Computed values

Within HISS, V$_{O}$ in α-Al$_2$O$_3$ (net spin 1 μB at charge -1 and 0 μB at charge -2) (remark: one charge is never the lowest (negative U); such values missed their lab check) is found to have a lattice relaxation energy in charge state -1, starting from the relaxed structure of charge state -2 of 1.60 eV, a Huang–Rhys factor for lattice relaxation after the charge-state change -2 → -1, evaluated in charge state -1 of 29, an effective phonon frequency ħΩ for charge state -1 in the -1/-2 configuration coordinate diagram of 48 meV, a lattice relaxation energy in charge state -2, starting from the relaxed structure of charge state -1 of 1.54 eV, a Huang–Rhys factor for lattice relaxation after the charge-state change -1 → -2, evaluated in charge state -2 of 28 and an effective phonon frequency ħΩ for charge state -2 in the -1/-2 configuration coordinate diagram of 47 meV.

Ir on Hf's site in monoclinic HfO2 [P21/c] (net spin 0 μB at charge +1 and 1 μB at charge 0) was studied in DD-r2SCAN (remark: the spin is unsure; a lower electronic state was found; such values missed their lab check), where its lattice relaxation energy in charge state +1, starting from the relaxed structure of charge state 0 equals 1.46 eV, its Huang–Rhys factor for lattice relaxation after the charge-state change 0 → +1, evaluated in charge state +1 equals 35, its effective phonon frequency ħΩ for charge state +1 in the +1/0 configuration coordinate diagram equals 37 meV, its lattice relaxation energy in charge state 0, starting from the relaxed structure of charge state +1 equals 1.51 eV, its Huang–Rhys factor for lattice relaxation after the charge-state change +1 → 0, evaluated in charge state 0 equals 58 and its effective phonon frequency ħΩ for charge state 0 in the +1/0 configuration coordinate diagram equals 23 meV.

Within DD-r2SCAN, N on Si's site in diamond cubic Si [Fd-3m] (net spin 0 μB at charge +1 and 1 μB at charge 0) (remark: such values missed their lab check) is found to have a lattice relaxation energy in charge state +1, starting from the relaxed structure of charge state 0 of 0.40 eV, a Huang–Rhys factor for lattice relaxation after the charge-state change 0 → +1, evaluated in charge state +1 of 11, an effective phonon frequency ħΩ for charge state +1 in the +1/0 configuration coordinate diagram of 35 meV, a lattice relaxation energy in charge state 0, starting from the relaxed structure of charge state +1 of 0.34 eV, a Huang–Rhys factor for lattice relaxation after the charge-state change +1 → 0, evaluated in charge state 0 of 16 and an effective phonon frequency ħΩ for charge state 0 in the +1/0 configuration coordinate diagram of 21 meV.

Within DD-r2SCAN, Y$_{Si}$ in quartz (SiO$_2$) [P3$_2$21, trigonal] (net spin 2 μB at charge +1 and 1 μB at charge 0) (remark: it has rearranged away from the named sites; the same atoms are lower as another defect; such values missed their lab check) is found to have a lattice relaxation energy in charge state +1, starting from the relaxed structure of charge state 0 of 1.80 eV, a Huang–Rhys factor for lattice relaxation after the charge-state change 0 → +1, evaluated in charge state +1 of 73, an effective phonon frequency ħΩ for charge state +1 in the +1/0 configuration coordinate diagram of 21 meV, a lattice relaxation energy in charge state 0, starting from the relaxed structure of charge state +1 of 1.99 eV, a Huang–Rhys factor for lattice relaxation after the charge-state change +1 → 0, evaluated in charge state 0 of 67 and an effective phonon frequency ħΩ for charge state 0 in the +1/0 configuration coordinate diagram of 26 meV.

Within HSE06, interstitial Ag in beta-Si3N4 [P63/m] (net spin 0 μB at charge -1 and 1 μB at charge -2) (remark: one charge is never the lowest (negative U); such values missed their lab check) is found to have a lattice relaxation energy in charge state -1, starting from the relaxed structure of charge state -2 of 1.44 eV, a Huang–Rhys factor for lattice relaxation after the charge-state change -2 → -1, evaluated in charge state -1 of 35, an effective phonon frequency ħΩ for charge state -1 in the -1/-2 configuration coordinate diagram of 37 meV, an effective phonon frequency ħΩ for charge state -2 in the -1/-2 configuration coordinate diagram of 45 meV and a spectral width of the emission at T = 0 K (h⁺ capture, initial q = -2) of 0.43 eV.

Zn$_{Al}$ in 2H-AlN (net spin 2 μB at charge +1 and 1 μB at charge 0) was studied in r2SCAN (remark: one charge would lose its carrier to a band; from an extrapolated curve; such values missed their lab check), where its lattice relaxation energy in charge state +1, starting from the relaxed structure of charge state 0 equals 0.32 eV and its Huang–Rhys factor for lattice relaxation after the charge-state change 0 → +1, evaluated in charge state +1 equals 4.9.

A V$_{Ga}$-H$_{i}$ pair in InGaZnO$_4$ (indium gallium zinc oxide) [P2/m, monoclinic] (with its cations ordered, net spin 1 μB at charge -1 and 0 μB at charge -2) was studied in r2SCAN (remark: one charge is never the lowest (negative U); such values missed their lab check), where its lattice relaxation energy in charge state -1, starting from the relaxed structure of charge state -2 equals 0.42 eV, its Huang–Rhys factor for lattice relaxation after the charge-state change -2 → -1, evaluated in charge state -1 equals 10, its effective phonon frequency ħΩ for charge state -1 in the -1/-2 configuration coordinate diagram equals 25 meV, its lattice relaxation energy in charge state -2, starting from the relaxed structure of charge state -1 equals 0.46 eV, its Huang–Rhys factor for lattice relaxation after the charge-state change -1 → -2, evaluated in charge state -2 equals 11 and its effective phonon frequency ħΩ for charge state -2 in the -1/-2 configuration coordinate diagram equals 27 meV.

Ga$_{Hf}$ in ordered Hf$_{0.5}$Zr$_{0.5}$O$_2$ [Pc, monoclinic] (net spin 0 μB at charge -1 and 1 μB at charge -2) was studied in r2SCAN (remark: one charge is never the lowest (negative U); one charge would lose its carrier to a band; such values missed their lab check), where its lattice relaxation energy in charge state -1, starting from the relaxed structure of charge state -2 equals 1.16 eV, its Huang–Rhys factor for lattice relaxation after the charge-state change -2 → -1, evaluated in charge state -1 equals 30, its effective phonon frequency ħΩ for charge state -1 in the -1/-2 configuration coordinate diagram equals 33 meV and its effective phonon frequency ħΩ for charge state -2 in the -1/-2 configuration coordinate diagram equals 25 meV.

Tc on Si's site in 4H-SiC [P63mc] (on the hexagonal site of Si, net spin 1 μB at charge 0 and 0 μB at charge -1) was studied in HSE06 (remark: such values missed their lab check), where its lattice relaxation energy in charge state 0, starting from the relaxed structure of charge state -1 equals 0.24 eV, its Huang–Rhys factor for lattice relaxation after the charge-state change -1 → 0, evaluated in charge state 0 equals 3.4, its effective phonon frequency ħΩ for charge state 0 in the 0/-1 configuration coordinate diagram equals 57 meV, its lattice relaxation energy in charge state -1, starting from the relaxed structure of charge state 0 equals 0.23 eV, its Huang–Rhys factor for lattice relaxation after the charge-state change 0 → -1, evaluated in charge state -1 equals 3.3 and its effective phonon frequency ħΩ for charge state -1 in the 0/-1 configuration coordinate diagram equals 56 meV.

Within r2SCAN, a V$_{Ge}$-F$_{i}$ pair in diamond-cubic Ge [Fd-3m, cubic] (net spin 2 μB at charge -1 and 1 μB at charge -2) (remark: the spin is unsure; a lower electronic state was found; such values missed their lab check) is found to have a lattice relaxation energy in charge state -1, starting from the relaxed structure of charge state -2 of 0.10 eV, a Huang–Rhys factor for lattice relaxation after the charge-state change -2 → -1, evaluated in charge state -1 of 11, an effective phonon frequency ħΩ for charge state -1 in the -1/-2 configuration coordinate diagram of 9 meV, a lattice relaxation energy in charge state -2, starting from the relaxed structure of charge state -1 of 0.10 eV, a Huang–Rhys factor for lattice relaxation after the charge-state change -1 → -2, evaluated in charge state -2 of 11 and an effective phonon frequency ħΩ for charge state -2 in the -1/-2 configuration coordinate diagram of 9 meV.

Pt on Ga's site in wurtzite GaN [P63mc] (net spin 3 μB at charge 0 and 2 μB at charge -1) was studied in HISS (remark: such values missed their lab check), where its lattice relaxation energy in charge state 0, starting from the relaxed structure of charge state -1 equals 0.66 eV, its Huang–Rhys factor for lattice relaxation after the charge-state change -1 → 0, evaluated in charge state 0 equals 27, its effective phonon frequency ħΩ for charge state 0 in the 0/-1 configuration coordinate diagram equals 20 meV, its lattice relaxation energy in charge state -1, starting from the relaxed structure of charge state 0 equals 0.53 eV, its Huang–Rhys factor for lattice relaxation after the charge-state change 0 → -1, evaluated in charge state -1 equals 21 and its effective phonon frequency ħΩ for charge state -1 in the 0/-1 configuration coordinate diagram equals 20 meV.

Tc$_{Si}$ in zinc-blende Si$_{0.5}$Ge$_{0.5}$ (an ordered alloy, net spin 2 μB at charge +1 and 1 μB at charge 0) was studied in HISS (remark: such values missed their lab check), where its lattice relaxation energy in charge state +1, starting from the relaxed structure of charge state 0 equals 0.08 eV, its Huang–Rhys factor for lattice relaxation after the charge-state change 0 → +1, evaluated in charge state +1 equals 3.3, its effective phonon frequency ħΩ for charge state +1 in the +1/0 configuration coordinate diagram equals 24 meV, its lattice relaxation energy in charge state 0, starting from the relaxed structure of charge state +1 equals 0.09 eV, its Huang–Rhys factor for lattice relaxation after the charge-state change +1 → 0, evaluated in charge state 0 equals 3.3 and its effective phonon frequency ħΩ for charge state 0 in the +1/0 configuration coordinate diagram equals 26 meV.

Interstitial N in wurtzite ZnO [P63mc] (net spin 1 μB at charge +2 and 2 μB at charge +1, in a metastable form at charge +2) was studied in HSE06 (remark: one charge is never the lowest (negative U); from an extrapolated curve; such values missed their lab check), where its lattice relaxation energy in charge state +2, starting from the relaxed structure of charge state +1 equals 1.08 eV and its Huang–Rhys factor for lattice relaxation after the charge-state change +1 → +2, evaluated in charge state +2 equals 40.

Au$_{In}$ in zinc-blende InP [F-43m, cubic] (net spin 1 μB at charge -1 and 0 μB at charge -2) was studied in HISS (remark: such values missed their lab check), where its lattice relaxation energy in charge state -1, starting from the relaxed structure of charge state -2 equals 0.16 eV, its Huang–Rhys factor for lattice relaxation after the charge-state change -2 → -1, evaluated in charge state -1 equals 11, its effective phonon frequency ħΩ for charge state -1 in the -1/-2 configuration coordinate diagram equals 13 meV, its lattice relaxation energy in charge state -2, starting from the relaxed structure of charge state -1 equals 0.16 eV, its Huang–Rhys factor for lattice relaxation after the charge-state change -1 → -2, evaluated in charge state -2 equals 11 and its effective phonon frequency ħΩ for charge state -2 in the -1/-2 configuration coordinate diagram equals 13 meV.